Simulation summary

At the dielectric-dependent PBE0 level, the GaN/a-Hf0.5Si0.5O1.45N0.36 interface (remark: a learned potential made the glass) shows a calculated insulator band gap of 5.80 eV.
At the dielectric-dependent PBE0 level, the GaN/a-Al0.7Mg0.3O1.35 interface (remark: a learned potential made the glass) shows a calculated insulator band gap of 6.96 eV.
At the dielectric-dependent PBE0 level, the 4H-SiC/a-AlN interface (remark: a learned potential made the glass) shows a calculated insulator band gap of 3.64 eV.
At the dielectric-dependent PBE0 level, the 4H-SiC/a-Nb0.7Ge0.3O2.35 interface (remark: a learned potential made the glass) shows a calculated insulator band gap of 5.84 eV.